Calculated properties

Crystal, Case, Method, Remark, "Mean ICOHP in the starting surface of the indium–phosphorus back bonds that remain intact, surface In subsequently bonded to 1 added H [eV]", "Bond-averaged ICOHP for intact back bonds from surface In with 1 added H to neighboring P, after modification [eV]"
"H adsorbed on clean InP(110), coverage 12.2 nm⁻²", lateral cell area of 1.47 nm², r2SCAN+rVV10, "a rebuilt layer, which a real surface needn't reach; from a provisional projection", -4.78, -4.28